compound & case & method & remark & Bader topological charge of Ne [e] & maximum atomic displacement of the glass [Å] & deformation energy of the glass [eV] \\
\hline
vitreous AlN & one Ne atom, static geometry at the minimum-energy site of one simulation cell, centre 2.34 Å from the closest atom of the guest-free glass, closest contact Ne···Al = 2.41 Å & r2SCAN+rVV10 & a learned potential made the glass & -0.10 & 0.15 & 0.12 \\
amorphous SiO2 of ordinary density, built by bond switching & one Ne atom, at one cell's lowest site, centred 3.1 Å from the nearest atom of the undisturbed glass, closest contact Ne to O 3.10 Å, at rest & r2SCAN+rVV10 & the glass is a bond-switching model & -0.01 & 0.01 & 0.00 \\